First-principles data

Calculations on C-site Sn in 4H-silicon carbide (4H polytype, C(h) site, q = +2, no phonon-carrier scattering, defect concentration 1×10²⁰ cm⁻³, directionally averaged) with PBEsol (partly with r²SCAN force constants) + T-matrix and Boltzmann transport (remark: the same calculation in r2SCAN missed its lab check on dopants that give free carriers; rough, as its electronic state depends on the k-points; the force constants are rough; sensitive to a small gap between the defect's levels) yield a LTC at 300 K with the defect modelled solely by its mass difference ΔM of 149 W/mK.